With r²SCAN, we obtain for monoclinic K₅GaSn₂ (P2₁/m) a 3p-projected electron count per K site in the occupied bands of 6.0, a K 3p-band center vs. VBM (occupied states) of -15.46 eV, a 4s-projected electron count per Ga site in the occupied bands of 1.3, a Ga 4s-band center vs. VBM (occupied states) of -6.15 eV, a 4p-projected electron count per Ga site in the occupied bands of 2.3 and a Ga 4p-band center vs. VBM (occupied states) of -2.12 eV.